Calculations on Mn2Fe3Pt3 (space group R3m) (at 12 GPa) with GGA-PBEsol (remark: doubtful) yield a net spin moment of 0.00 μ_B/atom.

Calculations on monoclinic BaAgCrTe3 (space group #11) (spins alternating (010) planes) with MS1 yield a net spin moment of 0.00 μ_B/atom.

With vdW-DF2, we obtain for rhombohedral CoHgF2 (space group #166) (spins up-up-down-down) a net spin moment of 0.00 μ_B/atom.

With MS-B86bl, we obtain for cubic SrVF6 (space group #225) a net spin moment of 0.12 μ_B/atom.

With HSE, we obtain for trigonal RaIrPtO6 (space group #149) (remark: doubtful: the run may have ended in a false, metastable or unconverged electronic or spin state) a net spin moment of 0.11 μ_B/atom.

Calculations on Ni3Co4Ga (space group P4/mmm) with r²SCAN yield a net spin moment of 1.10 μ_B/atom.

With GGA-PBEsol, we obtain for monoclinic ferrous sulphate (space group #15) (on the lattice of CuSO4) a net spin moment of 0.67 μ_B/atom.

Calculations on LaVO3 (space group Imma) with HSE12 yield a net spin moment of 0.00 μ_B/atom.

With r2SCAN+rVV10, we obtain for VSb3S8 (space group R-3m) a net spin moment of 0.16 μ_B/atom.

Calculations on rhombohedral Zr2VAl3 (space group #166) (spins alternating (10-10) planes) with DFT-LDA yield a net spin moment of 0.00 μ_B/atom.

Calculations on orthorhombic CoNiCu3 (space group #42) (I4mm order) with r²SCAN yield a net spin moment of 0.48 μ_B/atom.

Calculations on orthorhombic LaYMn4Si4 (space group #65) with GGA-PBEsol yield a net spin moment of 0.67 μ_B/atom.

Calculations on NiF3 (space group Pm-3m) with SOGGA (remark: doubtful) yield a net spin moment of 0.12 μ_B/atom.

Calculations on orthorhombic NdNi4Si (space group #65) with MS-PBEl yield a net spin moment of 0.51 μ_B/atom.

Calculations on tetragonal Fe3Ni5 (space group #123) with r²SCAN yield a net spin moment of 1.47 μ_B/atom.

Calculations on monoclinic TaNbVWTe8 (space group #8) (+4.5% biaxial strain in the (100) plane) with optB88-vdW yield a net spin moment of 0.14 μ_B/atom.